Simulation summary

[r2SCAN] TaPdGa (F-43m): q_Bader(Pd) = -1.51 e
[r2SCAN] LuScPd (Pnma): q_Bader(Pd) = -2.75 e